| Crystal | Theory | Shortest distance to an Ru atom at the most stable adsorption site [angstrom] | Δz from the clean surface's topmost atom, at the most stable binding site [angstrom] | Bader charge at the preferred adsorption site [e] | Absolute Hirshfeld spin moment of the adatom at its most stable site [μB] |
|---|---|---|---|---|---|
| single boron atom on the (0001) face of ruthenium | r2SCAN+rVV10 | 2.00 | 1.18 | 0.04 | 0.00 |